According to HSE06 ΔSCF on r2SCAN+rVV10 geometries, a C atom (bonded to 3 H and Al; C-Al 1.97 Å) of intact adsorbed AlMe2Cl on amorphous HfO2 with a surface fluorine density of 6.7 nm⁻² (adsorbed at an areal density of 0.84/nm²) (remark: not checked against measurements; one small patch, and a learned potential made the glass; the surface is metastable, as it has a lower form) has a C 1s photoelectron binding-energy shift ΔE_b, taking C bonded to 3 H and Al in gaseous AlCl(CH3)2 as zero of -1.16 eV.
At the r2SCAN ΔSCF on r2SCAN+rVV10 geometries level, a C atom (in a molecule with no bond to the surface; bonded to 2 H and 2 C; one of 2 alike) of intact adsorbed trimethyl(pyrrolidino)silane on hydroxylated α-Al2O3(0001), with 15.3 bridging OH per nm² (coverage 0.73 per nm²) (remark: not checked against measurements) shows a core-level C 1s binding-energy shift (relative to C bonded to 2 H and 2 C in gaseous SiMe3(NC4H8)) of -0.91 eV, an initial-state part of the C 1s shift (relative to C bonded to 2 H and 2 C in gaseous SiMe3(NC4H8)) of -0.07 eV and a final-state (screening) part of the C 1s shift (relative to C bonded to 2 H and 2 C in gaseous SiMe3(NC4H8)) of -0.84 eV.
According to PBEsol ΔSCF on r2SCAN+rVV10 geometries, a C atom (bonded to H and 2 C, and to Si of the surface) of intact adsorbed Ru(EtCp)2 on bare β-Si3N4(0001) (coverage 0.67 per nm²) (remark: not checked against measurements; the surface is metastable, as it has a lower form; partly dissociated, with a bond stretched by over 18%) has a core-level C 1s binding-energy shift (relative to C bonded to H, 2 C and Ru in gaseous Ru(EtCp)2, 1.43, 1.43 and 2.18 Å from its heavy neighbours) of -0.23 eV.
At the RPBE ΔSCF on r2SCAN+rVV10 geometries level, a C atom (in C8H24N4Ta; bonded to 3 H and N; one of 8 alike) of reacted Ta(NMe2)5 (split into C8H24N4Ta (on Ni and Si) and C2H6N (on Ni and Si)) on clean NiSi(010) (Pnma setting, b the shortest axis) (adsorbed at an areal density of 0.44/nm²) (remark: not checked against measurements; the thin slab distorts; the surface is metastable, as it has a lower form; other products may be lower; a charge-transfer final state, so the main line may lie higher) shows a C 1s BE shift (adsorbate-free surface WF added, ref. C bonded to 3 H and N in PDMAT gas) of 0.29 eV.